Computed values

RPBE//r²SCAN+rVV10 gives the reaction O-H* + GaCl3 → O-GaCl2* + HCl (first ligand exchange) on bixbyite In2O3(111) with a bridging hydroxyl coverage of 3.4 OH/nm² (1.78 nm² supercell) (remark: r2SCAN+rVV10 missed its lab check on barriers; other bonds change too; the saddle covers only part of the step) a surface reaction barrier from the adsorbed reactant, E_act of 1.40 eV, an E_TS − E(separated reactants) of 0.18 eV, a reverse activation energy from an intermediate of 1.32 eV and an energetic span δE, max(E_j − E_i) with state j after state i, desorption included of 1.40 eV.

rev-vdW-DF2 on r²SCAN+rVV10 geometries predicts that the reaction Sn-O + NH3 → Sn-NH2 + H-O of one molecule with one Sn-O bond in amorphous ZnSnO3 (at one 1.96 Å bond picked for a low transition state, with the attacked Sn bonded to 5 O, and the leaving O to 1 Sn and 2 Zn at angles of 110° and 112° to the bond) (remark: barely checked against measurements; a learned potential made the glass; other bonds change too; probably about 0.2 eV too low, to judge by coupled cluster on molecules; the search is unsure in glasses with a metal; the attacked bond doesn't fully break; a higher saddle may lie on the way) has a barrier height from the molecule's lowest-energy configuration adjacent to the bond of 0.55 eV.

RPBE//r²SCAN+rVV10 gives the reaction GaCH3* → Ga* + CH3* (decomposition of an adsorbed fragment; the group's CH3 moves to a surface Ge atom that is two bonds from its site) bridging the two atoms of one dimer (Ge and Ge) on clean Ge(001)-(2×1) apart from the reaction site (2.56 nm² supercell) (remark: r2SCAN+rVV10 missed its lab check on barriers; the surface rearranged as it relaxed) an activation energy from the start of the reaction path of 0.90 eV and an E_a,rev of 1.47 eV.

HSE06-D3(BJ)//r²SCAN+rVV10 gives the etch step (*N)2(*NH)SiCl + HF(g) + H2O(g) → (*N)2(*NH)SiF + HCl(g) + H2O(g) (HF replacing Cl, with H2O as the proton's relay) on β-Si3N4(0001) with surface group densities of 6.0 nm⁻² for NH2 and 6.0 nm⁻² for NH (cell area 1.50 nm²) (remark: r2SCAN+rVV10 missed its lab check on barriers; a higher saddle may lie on the way) an E(TS) − E(adsorbed reactants) of 1.98 eV.

HSE06-D3(BJ)//r²SCAN+rVV10 gives the reaction GeH3* → GeH2* + H* (decomposition of an adsorbed fragment; the group's H moves to a surface Ge atom that is three or more bonds from its site, and its Ge atom bonds to a surface Ge atom that is two bonds from its site) at the two atoms of one dimer (Ge-GeH3 and Ge-H) on otherwise clean silicon (001)-(2×1) surface whose top atomic layer is germanium (2.36 nm² supercell) (remark: r2SCAN+rVV10 missed its lab check on barriers; a state with two lone dangling bonds may have a lower, spin-polarized form) an activation energy barrier (E_a) of 0.95 eV and an E_a,rev of 0.92 eV.

r²SCAN+rVV10 gives the etch step Cl2(g) → Cl (on a further Si) + Cl (on a further Si), with the surface's Si-Si and Si-Si parted, and Si-H formed (the first reaction of Cl2 near the Si-Si back bond of (*Si)2SiCl2; once the site has reacted with 1 HCl) on (111) surface of silicon with one H atop every top-layer Si atom (1.15 nm² supercell) (remark: this method missed its lab check on barriers; another bond may react more easily) a forward activation barrier starting from the adsorbed reactant of 0.64 eV, an E_TS − E_separated reactants of 0.39 eV, a reverse reaction barrier of 1.40 eV and an overall activation energy, taken as the largest climb from any state to a later one of 0.64 eV.

HSE06-D3(BJ)//r²SCAN+rVV10 with a CCSD(T) cluster correction predicts that the etch step (*NH)2(*O)SiF + H(g) → (*NH)2SiHF + *O• (H• breaking the Si-O back bond, from the Si side; NH in place of two of the site's O neighbours) on hydroxylated (101) face of α-cristobalite (SiO2) bearing 4.9 Q³ silanols per nm² (cell area 1.63 nm²) (remark: this method missed its lab check on barriers; a lower path may exist; semilocal DFT tends to lower or remove radicals' barriers; the saddle may be that of another motion) has an E(TS) − E(adsorbed reactants) of 2.36 eV, an energy of the transition state with respect to the infinitely separated reactants of 2.32 eV, a reverse barrier (from the adsorbed state) of 1.53 eV and an effective barrier (largest energy rise from an earlier to a later state along the pathway) of 2.36 eV.

r²SCAN on r²SCAN+rVV10 geometries predicts that the reaction Ti-O + CH3OH → Ti-OCH3 + H-O of one molecule with one Ti-O bond in TiO2 (amorphous) (for one representative 1.95 Å Ti–O bond, attacked Ti coordinated by 6 O, leaving O by 3 Ti, at 107° and 135° to the breaking bond) (remark: barely checked against measurements; a learned potential made the glass; other bonds change too; probably about 0.2 eV too low, to judge by coupled cluster on molecules; the search is unsure in glasses with a metal; includes the molecule's move from another atom, where it may react more easily; the attacked bond doesn't fully break; a higher saddle may lie on the way) has a barrier height from the molecule's lowest-energy configuration adjacent to the bond of 0.97 eV.

rev-vdW-DF2//r²SCAN+rVV10 gives the ligand transfer F* + SiHCl(CH3)2 → Cl* + SiHF(CH3)2, which hands Cl to a top Ga atom (originally bonded to 3 N and 3 F) on GaN(0001) with three F for every four top Ga atoms (1.40 nm² supercell) (remark: r2SCAN+rVV10 missed its lab check on barriers; a barrierless path may exist; a higher saddle may lie on the way; the polar slab has an unscreened field) a forward activation barrier starting from the adsorbed reactant of 0.49 eV, an E_TS − E_separated reactants of -0.70 eV and a reverse activation energy from the adsorbed products of 0.90 eV.

rev-vdW-DF2 on r²SCAN+rVV10 geometries predicts that the reaction Si-O + HCl → Si-Cl + H-O of one molecule with one Si-O bond in HfSiO4 (amorphous) (bond with the minimum transition-state energy among those sampled) (remark: barely checked against measurements; a learned potential made the glass; probably about 0.2 eV too low, to judge by coupled cluster on molecules; the search is unsure in glasses with a metal; the molecule may have easier ways to react; the attacked bond doesn't fully break; includes the molecule's move from another atom, where it may react more easily) has a barrier height from the molecule's lowest-energy configuration adjacent to the bond of 0.87 eV.

rev-vdW-DF2//r²SCAN+rVV10 predicts that the etch step SF4(g) → F (on 1 Zn) + SF3 (on 1 S and 1 Zn) (SF4 breaking its S-F bond) on clean ZnS(110) in the B3 (zinc-blende) structure (1.22 nm² supercell) (remark: not checked against measurements) has a forward activation barrier starting from the adsorbed reactant of 1.15 eV, an E_TS − E_separated reactants of 0.59 eV, a reverse reaction barrier of 0.67 eV and an overall activation energy, taken as the largest climb from any state to a later one of 1.15 eV.

rev-vdW-DF2//r²SCAN+rVV10 predicts that the reaction O-AlH2(NEtMe2)* + H2O → O-AlH(OH)(NEtMe2)* + H2 (co-reactant's ligand exchange; following O-H* + AlH3(NEtMe2) → O-AlH2(NEtMe2)* + H2; the grafted Al is bonded to one O and one OH of the surface) on hydroxyl-terminated α-Al2O3(0001), 15.3 bridging OH per nm² (1.37 nm² supercell) (remark: r2SCAN+rVV10 missed its lab check on barriers; other bonds change too) has a surface reaction barrier from the adsorbed reactant, E_act of 0.51 eV, an E_TS − E(separated reactants) of -0.11 eV and a reverse activation energy from the adsorbed products of 1.23 eV.